DFT results

PtSeTe, isolated sheet by GLLB-SC → electron effective mass 0.92 m₀
C, B substitutional in a sheet, sublattice concentration 1/54 by PBE → cell parameter a 2.474 angstrom, z_max − z_min of the atomic positions 0.000 angstrom, mean dopant–neighbour distance over the 3 closest atoms 1.490 angstrom, relative variation of the area per atom 0.563 %
BeNi3Al2, (010)-oriented film, roughly 12 Å in thickness, a {110} face of the cubic parent, outermost aluminum substituted with silicon by PBE → ⟨d_NN⟩ 2.335 angstrom, z_max − z_min of the atomic positions 9.834 angstrom, separation between a replacement atom and the closest atom in the rest of the thin film 2.351 angstrom
Zr3Cd, (111)-oriented film, ca. 8 Å thick, outermost cadmium exchanged for magnesium by PBEsol → ⟨d_NN⟩ 3.031 angstrom, z_max − z_min of the atomic positions 5.350 angstrom, separation between a replacement atom and the closest atom in the rest of the thin film 3.109 angstrom
La3YAl4O12 (space group No. 229) by PBE (remark: doubtful: the cell and its end members may not have kept one structure) → LaAlO3–YAlO3 mixing energy (Pm-3m endmembers as reference) 3.205 meV atom⁻¹
CoCuAl3 (space group No. 156) by PBEsol → cell parameter a 4.047 angstrom, c-axis lattice parameter 4.902 angstrom, calculated density 4.859 g/cm³, ⟨d_NN⟩ 2.414 angstrom, smallest interatomic separation 2.380 angstrom
ilmenite-type MgSnO3, (0001) slab, slab thickness = 18.6 Å by LDA → ⟨d_NN⟩ 2.002 angstrom, extent of the slab's atomic coordinates along the surface normal 16.86 angstrom, smallest interatomic separation 1.883 angstrom
HfSeTe (space group No. 156), isolated sheet, 3-layer by rev-vdW-DF2 → cleavage energy 0.37 J m-2
Hf2CN (space group No. 5), substitutional Se on the C site (site 3 of 3), sublattice concentration 1/9 by revTPSS (remark: doubtful: it includes the strain energy of another functional's geometry) → ΔE_sub 2.87 eV
alpha-quartz SiO2 (space group No. 154) by r2SCAN → theoretical E_g 6.48 eV; vs measured: band gap 9.0 eV (quartz, approximate)
GaAlPSb (space group P3m1), (11-20) surface, 8.2 Å film by LAK → theoretical E_g 1.56 eV
ordered Na1.75Li0.25Se (space group No. 215) by MACE-MPA-0 (machine-learned potential) → Hill shear modulus 15.66 GPa, VRH-averaged elastic modulus E 39.63 GPa, max. Γ phonon freq. (computed cell) 233.2 cm-1, Li2Se–Na2Se mixing energy (Fm-3m endmembers as reference) 18.01 meV atom⁻¹, Poisson's ratio (Voigt–Reuss–Hill average) 0.266, v_L (polycrystal) 4.353 km s⁻¹